First-principles data

[MS1] Cu4PtIr3 (P4/mmm, No. 123): D(E) averaged from about 0.2 eV below to about 0.2 eV above EF = 1.365 states/eV per atom
[LAK] Ta2Si3C4Ge (R3m, No. 160), 6 GPa: D(E) averaged from about 0.2 eV below to about 0.2 eV above EF = 0.216 states/eV per atom
[r2SCAN+SOC] RuB (Immm, No. 71): D(E) averaged from about 0.2 eV below to about 0.2 eV above EF = 0.295 states/eV per atom, mean Fermi velocity ⟨vF⟩ = 6.455 10⁵ m/s
[DFT (r2SCAN)] W2MoTa (Fm-3m, No. 225), keeping the TaNbW2 lattice: D(E) averaged from about 0.2 eV below to about 0.2 eV above EF = 0.377 states/eV per atom, mean Fermi velocity ⟨vF⟩ = 7.873 10⁵ m/s, intraband plasma frequency ωp (isotropic average) = 6.896 eV, directionally averaged resistivity–mean free path product = 9.291 10⁻¹⁶ Ω m²
[rVV10] SnTiS2Se2 (Pm, No. 6), 4 GPa: D(E) averaged from about 0.2 eV below to about 0.2 eV above EF = 0.293 states/eV per atom
[r2SCAN+SOC] GaAlNAs (R3m), on the lattice of GaAlNP: D(E) averaged from about 0.2 eV below to about 0.2 eV above EF = 0.091 states/eV per atom
[TPSS] ordered ZrS1.5Te0.5 (P3m1, No. 156): D(E) averaged from about 0.2 eV below to about 0.2 eV above EF = 0.241 states/eV per atom
[hybrid DFT (HSE06)] RuMo2W3 (P4/mmm, No. 123): D(E) averaged from about 0.2 eV below to about 0.2 eV above EF = 0.639 states/eV per atom
[DFT (PBEsol)] Al2Cr (P6/mmm, No. 191): D(E) averaged from about 0.2 eV below to about 0.2 eV above EF = 0.706 states/eV per atom, mean Fermi velocity ⟨vF⟩ = 2.469 10⁵ m/s
[AM05] Au3Ru (P-6m2, No. 187): D(E) averaged from about 0.2 eV below to about 0.2 eV above EF = 0.886 states/eV per atom, mean Fermi velocity ⟨vF⟩ = 4.028 10⁵ m/s, near-EF spin polarization = 19.92 %, largest atomic spin magnetic moment = 0.715 μB
[r2SCAN+SOC] TiHfSi (P4/nmm, No. 129), +2.4% axial strain in the [110] direction: D(E) averaged from about 0.2 eV below to about 0.2 eV above EF = 0.770 states/eV per atom, total energy per atom referenced to zero strain = 6.313 meV/atom, uniaxial stress σ (positive in tension) = 5.053 GPa
[hybrid DFT (HSE06)] TaSn (P213): D(E) averaged from about 0.2 eV below to about 0.2 eV above EF = 0.275 states/eV per atom
[DFT (r2SCAN)] Cu4RuTi (F-43m, No. 216), keeping the TiAgCu4 lattice: D(E) averaged from about 0.2 eV below to about 0.2 eV above EF = 1.033 states/eV per atom, intraband plasma frequency ωp (isotropic average) = 2.313 eV, directionally averaged resistivity–mean free path product = 17.07 10⁻¹⁶ Ω m²
[DFT (LDA)] Zn2Cu2CaBa (P-3m1, No. 164): D(E) averaged from about 0.2 eV below to about 0.2 eV above EF = 0.609 states/eV per atom
[hybrid DFT (HSE06)] WSc2C2 (C2/c, No. 15): D(E) averaged from about 0.2 eV below to about 0.2 eV above EF = 0.319 states/eV per atom
[DFT (LDA)] RuW2TiN4 (P-3m1, No. 164): D(E) averaged from about 0.2 eV below to about 0.2 eV above EF = 0.628 states/eV per atom